Simulation summary

- cristobalite-like GeSe2 (I-42d), Cu on Ge's site: r2SCAN+rVV10 Q_Bader(Cu), q = +2 0.53 e, Q_Bader(Cu), q = -2 0.51 e, Q_Bader(Cu), q = -3 0.40 e
- (111)-oriented CuO with a clean surface, top Cu atom (originally bonded to 3 O) carrying 2 acnac (the surface has 2 H on its O atoms; acnac = 4-iminopent-2-en-2-olate), cell area 1.39 nm²: r2SCAN+rVV10 (remark: a state may be metastable; another spin state is close in energy; includes a change of distant moments; its electronic state is in doubt; r2SCAN+rVV10 distorts this crystal's cell) atomic charge of Cu from Bader analysis 1.17 e, total net charge on the ligands (Bader) -1.05 e, outward atomic displacement of Cu 2.51 Å, minimum bond length of the Cu atom to the surface 2.22 Å, number of remaining Cu–surface bonds 1